Calculated properties

ε-indium monoselenide (space group P6̄m2) by PET-OMat-S+D3(BJ) (machine-learned potential) → volume per atom 29 Å3/atom